Calculated properties

Formula  System  Theory  Remark  Result
α-cristobalite SiO₂(101) with a single-silanol density of 4.9 nm⁻²  reaction O-SiH3* + H → O-SiH2* + H2 (hydrogen abstraction by a radical; following O-H* + SiH3(NiPr2) → O-SiH3* + HNiPr2; the grafted Si is bonded to one O of the surface), cell area 1.63 nm²  RPBE//r2SCAN+rVV10  not checked against measurements  forward barrier from the adsorbed state 0.02 eV; energy of the activated complex with the isolated reactants taken as zero 0.08 eV; reverse barrier from the adsorbed products 0.73 eV; overall barrier for reaction and desorption, taken as the largest uphill energy difference from any earlier to any later state 0.08 eV
Cl:Si(111) surface  reaction GeH4(g) + Cl* → GeH3* + HCl(g) (exchange with a surface group; the two bonds swap partners) at a surface Si atom, cell area 1.15 nm²  HSE06-D3(BJ)//r2SCAN+rVV10 with a CCSD(T) cluster correction  not checked against measurements  forward barrier from the adsorbed state 3.44 eV; energy of the activated complex with the isolated reactants taken as zero 3.28 eV; reverse barrier from the adsorbed products 3.01 eV; overall barrier for reaction and desorption, taken as the largest uphill energy difference from any earlier to any later state 3.44 eV
H-covered Si(110) surface, apart from the reacting sites  reaction BH3(g) → BH2* + H* (dissociative adsorption; BH2 goes to the Ge atom and H to the Si atom) at two bonded surface atoms (bare Si and bare Ge), 1.25 nm² supercell  HSE06-D3(BJ)//r2SCAN+rVV10 with a CCSD(T) cluster correction  r2SCAN+rVV10 missed its lab check on barriers  E_a (relative to the adsorbed state) 0.01 eV; ΔE‡ measured from the infinitely separated reactants -1.44 eV; reverse barrier 0.44 eV
amorphous Si₃N₄ surface with 4.3 NH₂ nm⁻² and 4.3 NH nm⁻²  reaction N-H* + PCl3 → N-PCl2* + HCl, surface cell area 1.16 nm²  optB88-vdW//r2SCAN+rVV10  r2SCAN+rVV10 missed its lab check on barriers; its edge-sharing tetrahedra may be unusually reactive; one patch of a glass that a learned potential made; the adsorbed molecule has a nearly broken bond; the slab has a lower form  activation energy E_a referenced to the adsorbed state 0.41 eV